First-principles data

Ce₂SF₄ (R-3m, rhombohedral)
functional: r²SCAN+U
ΔE to next VB (same spin): 0.01 eV
absolute energy difference between the majority- and minority-spin VBMs: 1.23 eV